DFT results

orthorhombic SrSnS2 in Pmn21 by DFT-HSE06 -> calculated bandgap 0.9 eV
tetragonal Pd5Au2Te in I4/mmm, (100) face, 6.1 Å thin film by DFT-PBEsol -> calculated bandgap 0.0 eV
tetragonal TiNi2Cu in P4/mmm, (110) face, 4.3 Å thin film by DFT-r2SCAN -> calculated bandgap 0.0 eV
tetragonal CaRuIrSi2 in I-4m2 by DFT-HSE06 -> calculated bandgap 0.0 eV
cubic Cs2GeBr6 in Fm-3m, (110) face, 3.8 Å thin film by HSE03 -> calculated bandgap 2.5 eV
hexagonal Hf3RhPd2Al3 in P-62m, (10-10) face, 18.6 Å thin film by mBEEF -> calculated bandgap 0.0 eV
YScAgCu, thin (110)-oriented layer, ~10 Å thick, outermost Y replaced by La by HSE12 -> calculated bandgap 0.0 eV
triclinic Mg2Pt3Pd8 in P-1, (010) face, 17.7 Å thin film by DFT-HSE06 -> calculated bandgap 0.0 eV
hexagonal Ru5Rh in P-6m2, (11-20) face, 6.7 Å thin film by DFT-r2SCAN -> calculated bandgap 0.0 eV
monoclinic HfSeTe in Cm, two-dimensional structure, 2L by HSEsol -> calculated bandgap 0.3 eV
tetragonal Pd2CuAl in I4/mmm, (100) face, 12.0 Å thin film by r2SCAN+D3(BJ)-ATM -> calculated bandgap 0.0 eV
Ba9In4 in I4/m, (101) surface, 16.2 Å film by DFT-HSE06 -> calculated bandgap 0.0 eV